Computed values

DFT (r2SCAN) gives tetragonal ScZrPt6 (space group P4/mmm) a D_calc of 16.95 g/cm^3, an energy relative to the most stable decomposition products of -3 meV/atom, an energy of cohesion of 6.61 eV/atom and a N(EF) of 0.40 per eV per atom.
DFT (r2SCAN) predicts that monoclinic magnesium thiogallate (MgGa2S4) (space group C2/c) has a D_calc of 3.29 g/cm^3, an energy relative to the most stable decomposition products of -17 meV/atom and an energy of cohesion of 3.83 eV/atom.
DFT (r2SCAN) gives rhombohedral ZnPtO3 (space group R-3) a D_calc of 9.43 g/cm^3, an energy relative to the most stable decomposition products of 40 meV/atom and an energy of cohesion of 4.12 eV/atom.
r2SCAN+rVV10 gives orthorhombic calcium bismuth niobate a D_calc of 7.11 g/cm^3, an energy relative to the most stable decomposition products of -31 meV/atom and an energy of cohesion of 5.88 eV/atom.